First-principles data

| formula | method | estimated energy separation from the Ce³⁺ 5d state to the conduction band minimum [eV] |
|---|---|---|
| barylite-1O (Be$_{2}$BaSi$_{2}$O$_{7}$) | r2SCAN+U, at the ground state's structure | 2.58 |